Calculated properties

Br2O (#141); r2SCAN+D4; bromine-79 nuclear quadrupole resonance (NQR) frequency 490.7 MHz
AuOBr (#15); r2SCAN+D4; bromine-79 nuclear quadrupole resonance (NQR) frequency 270.9 MHz